Simulation summary

1. clean amorphous HfO₂ surface, recoil ejection of Hf from the surface, kick along the outward normal to the Hf atom, which has 5 Hf-O bonds to the surface and lies 1.85 Å below the highest atom, 1.19 nm² cell at 0 K, one trajectory after a recoil of 19.41 eV, the departing fragment being the kicked atoms with any ligands that hung on them, less any that have broken away: r2SCAN molecular dynamics (remark: may be off, as the trajectory didn't conserve energy well; a learned potential made the glass) KE_⊥ of the departing fragment at 13.03 fs 17.27 eV, KE_⊥ of the departing fragment at 23.82 fs 14.29 eV, KE_⊥ of the departing fragment at 38.51 fs 10.13 eV, KE_⊥ of the departing fragment at 54.97 fs 6.87 eV, KE_⊥ of the departing fragment at 72.49 fs 5.14 eV, KE_⊥ of the departing fragment at 98.27 fs 2.23 eV